{"compound": "gaseous Hf(OMe)4(py)⁺", "system": "doublet, cation of: tetramethoxo(pyridine)hafnium", "method": "ωB97X-D3(BJ)", "shortest Hf-O distance (center to ligand) [Å]": 1.915, "longest Hf-O distance (center to ligand) [Å]": 2.292, "Hf-N distance [Å]": 2.293, "smallest N-Hf-O angle [degrees]": 92, "largest N-Hf-O angle [degrees]": 175, "smallest O-Hf-O angle [degrees]": 83}